ZrIrPdAl in F-43m, (110) surface, 4.5 Å film by PET-OMat-S (machine-learned potential) → surface energy per unit area 1.3 J/m²